{"compound": "Cu (111), bare", "system": "reaction Hf(NMe2)4 → Hf(NMe2)3* + NMe2* (Hf(NMe2)4 = tetrakis(dimethylamido)hafnium) at a full inhibitor layer of (dimethylamino)dimethyl(octyl)silane (bound by SiMe2(nOct)(NMe2) → SiC12H28N* + ½ H2; 1.3 per nm²), 10 Pa gas pressure, 1.48 nm² cell", "method": "transition-state theory on rev-vdW-DF2//r²SCAN+rVV10", "remark": "not checked against measurements; an unconfirmed saddle; the inhibitors move aside, over an unknown barrier; with estimated vibrations", "log10 of the rate constant of the reaction from the adsorbed state in s⁻¹ (250 °C)": -3.8}
{"compound": "bare Ru(0001)", "system": "reaction [C2H5O]* + Hf(NEtMe)4 → NEtMe* + [C2H5O]Hf(NEtMe)3 (Hf(NEtMe)4 = tetrakis(ethylmethylamido)hafnium) at a full inhibitor layer of ethanol (bound by EtOH → C2H5O* + ½ H2; 5.7 per nm²), less one molecule per cell,, 1.57 nm² cell, gas at 10 Pa", "method": "transition-state theory on optB88-vdW//r²SCAN+rVV10", "remark": "not checked against measurements; an unconfirmed saddle; the top may be a constrained point on the way into the layer; with estimated vibrations", "log10 of the rate constant of the reaction from the adsorbed state in s⁻¹ (250 °C)": -4.8}
{"compound": "methylated amorphous SiO2 (a model of SiOCH), with 2.8 Si-CH3 and 1.4 OH per nm², carrying the product of O-H* + Ru(cymene)(chd) → O-Ru(cymene)(chd·H)*", "system": "reaction Ru(cymene)(chd·H)* + H2 → RuH(cymene)(chd·H)* + H* (with that H on an atom that held the fragment), 10 Pa gas pressure, 1.45 nm² cell", "method": "transition-state theory on HSE06-D3(BJ)//r²SCAN+rVV10", "remark": "not checked against measurements; a lower path may exist; one patch of a glass that a learned potential made; the slab may have a lower form; with estimated vibrations", "log10 of the rate constant of the reaction from the adsorbed state in s⁻¹ (250 °C)": 1.2}
{"compound": "amorphous TiO2 with 4.1 OH per nm²", "system": "reaction [C5H7O2]* + MoCl5 → Cl* + [C5H7O2]MoCl4* at a full inhibitor layer of acetylacetone (enol) (bound by Hacac + OH* → C5H7O2* + H2O; 2.0 per nm²), 1.46 nm² cell, gas at 10 Pa", "method": "transition-state theory on optB88-vdW//r²SCAN+rVV10", "remark": "not checked against measurements; from a constrained structure, not a true saddle; one patch of a glass that a learned potential made; the constraint may raise the top; with estimated vibrations", "log10 of the rate constant of the reaction from the adsorbed state in s⁻¹ (400 °C)": 9.6}
{"compound": "W (110), bare", "system": "reaction Zr(NMe2)4 → Zr(NMe2)3* + NMe2* (Zr(NMe2)4 = tetrakis(dimethylamido)zirconium) at a full inhibitor layer of (dimethylamino)trimethylsilane (bound by SiMe3(NMe2) → SiC5H14N* + ½ H2; 2.0 per nm²), 10 Pa gas pressure, 1.48 nm² cell", "method": "transition-state theory on rev-vdW-DF2//r²SCAN+rVV10", "remark": "not checked against measurements; other bonds change too; the inhibitors move aside, over an unknown barrier; with estimated vibrations", "log10 of the rate constant of the reaction from the adsorbed state in s⁻¹ (250 °C)": -5.7}
{"compound": "amorphous Al₂O₃ with 7.2×10¹⁴ OH/cm²", "system": "reaction [C5H7O2]* + WCl5 → Cl* + [C5H7O2]WCl4* at a full inhibitor layer of acetylacetone (enol) (bound by Hacac + OH* → C5H7O2* + H2O; 3.6 per nm²), less one molecule per cell,, 10 Pa gas pressure, 1.11 nm² cell", "method": "transition-state theory on rev-vdW-DF2//r²SCAN+rVV10", "remark": "not checked against measurements; a surface atom is drawn up, over an unknown barrier; from a constrained structure, not a true saddle; one patch of a glass that a learned potential made; the slab has a lower form; with estimated vibrations", "log10 of the rate constant of the reaction from the adsorbed state in s⁻¹ (400 °C)": 10.1}
{"compound": "clean TiN(100) surface", "system": "reaction Mo(PhEt)2 → C16H19Mo* + H* (by C-H scission, on the surface's metal atoms; Mo(PhEt)2 = bis(ethylbenzene)molybdenum) at a full inhibitor layer of bis(dimethylamino)dimethylsilane (bound by SiMe2(NMe2)2 → SiC4H12N* + C2H6N*; 1.1 per nm²), less one molecule per cell,, 10 Pa gas pressure, 1.78 nm² cell", "method": "transition-state theory on rev-vdW-DF2//r²SCAN+rVV10", "remark": "not checked against measurements; from a constrained structure, not a true saddle; with estimated vibrations", "log10 of the rate constant of the reaction from the adsorbed state in s⁻¹ (250 °C)": 3.9}
{"compound": "amorphous HfO2 with 6.7 OH per nm²", "system": "reaction O-[C3H9Si]* + Hf(MeCp)2Me2 → O-Hf(MeCp)2Me* + [C3H9Si]Me (Hf(MeCp)2Me2 = dimethylbis(methylcyclopentadienyl)hafnium) at a full inhibitor layer of (dimethylamino)trimethylsilane (bound by SiMe3(NMe2) + H* → SiC3H9* + C2H7N; 2.5 per nm²), less one molecule per cell,, 1.19 nm² cell, gas at 10 Pa", "method": "transition-state theory on rev-vdW-DF2//r²SCAN+rVV10", "remark": "not checked against measurements; a higher saddle may lie on the way; an unconfirmed saddle; one patch of a glass that a learned potential made; with estimated vibrations", "log10 of the rate constant of the reaction from the adsorbed state in s⁻¹ (250 °C)": -20.9}
{"compound": "amorphous Si₃N₄ surface with 4.3 NH₂ nm⁻² and 4.3 NH nm⁻²", "system": "reaction [C5H9O2]* + HfCl4 → Cl* + [C5H9O2]HfCl3 at a full inhibitor layer of pivalic acid (bound by tBuCOOH + NH2* → C5H9O2* + NH3; 3.4 per nm²), less one molecule per cell,, 10 Pa gas pressure, 1.16 nm² cell", "method": "transition-state theory on rev-vdW-DF2//r²SCAN+rVV10", "remark": "not checked against measurements; an unconfirmed saddle; its edge-sharing tetrahedra may be unusually reactive; one patch of a glass that a learned potential made; the slab has a lower form; with estimated vibrations", "log10 of the rate constant of the reaction from the adsorbed state in s⁻¹ (250 °C)": -4.3}
{"compound": "Mo (110), bare", "system": "reaction [C4H9S]* + Mo(CO)6 → [C4H9S]Mo(CO)5* + CO at a full inhibitor layer of butanethiol (bound by BuSH → C4H9S* + ½ H2; 5.9 per nm²), less one molecule per cell,, 10 Pa gas pressure, 1.54 nm² cell", "method": "transition-state theory on optB88-vdW//r²SCAN+rVV10", "remark": "not checked against measurements; from a constrained structure, not a true saddle; with estimated vibrations", "log10 of the rate constant of the reaction from the adsorbed state in s⁻¹ (250 °C)": -14.3}
{"compound": "bare Co(0001)", "system": "reaction Zr(NMe2)4 → Zr(NMe2)3* + NMe2* (Zr(NMe2)4 = tetrakis(dimethylamido)zirconium), 0.84 nm² cell, gas at 10 Pa", "method": "transition-state theory on rev-vdW-DF2//r²SCAN+rVV10", "remark": "this method missed its lab check on sticking probabilities; crowded by its periodic images", "log10 of the rate constant of the reaction from the adsorbed state in s⁻¹ (250 °C)": 8.0}
{"compound": "hydrogen-terminated silicon (110) surface with one H atom on each topmost Si", "system": "reaction Si-H* + Si2H6 → Si-SiH2(SiH3)* + H2, 10 Pa gas pressure, 1.25 nm² cell", "method": "transition-state theory on optB88-vdW//r²SCAN+rVV10", "remark": "r2SCAN+rVV10 missed its lab check on sticking probabilities; with estimated vibrations", "log10 of the rate constant of the reaction from the adsorbed state in s⁻¹ (250 °C)": -12.2}